Calculated properties

We ran HSE06+D3(BJ) on Sb at the Te position (site 1 of 3) in a sheet of ordered PtS0.5Se0.75Te0.75 (site fraction 1/6) (remark: doubtful) and found that its WF is 4.66 eV.

We ran HSE06 on Fe2CoAl (space group F-43m) and found that its magnetization M is 1.68 μ_B/atom.

When the (100) surface plane of cesium mercury indium selenide CsHg2InSe4 (space group I222, #23) (film thickness 13.7 Å) is calculated with PBEsol, the valence band maximum below the vacuum level is 5.26 eV.

We ran r2SCAN+SOC on the magnesium yttrium selenide MgY2Se3 (space group I4/mmm, #139) (remark: doubtful: it includes the strain energy of another functional's geometry) and found that its E_form is -1.81 eV/atom.